transition-state theory on optB88-vdW//r2SCAN+rVV10 (no better than guessing on published processes) predicts that the initial uptake of MoOCl4 with no inhibitor on bare (100) face of TiC vs. amorphous SiO2 with 4.1 OH per nm² (partial pressure of the precursor: 10 Pa) (remark: r2SCAN+rVV10 missed its lab check on sticking probabilities; first steps on ideal surfaces, not a film's selectivity; one patch of a glass that a learned potential made; the slab has a lower form; this approach missed its lab check on selectivity; uptake on TiC(100) may be too high) has a log10 of the uptake rate on TiC(100) over that on SiO2 at 250 °C of 1.1, a log10 of the uptake rate on TiC(100) over that on SiO2 at 400 °C of 1.9 and a log10 of the uptake rate on TiC(100) over that on SiO2 at 550 °C of 2.4.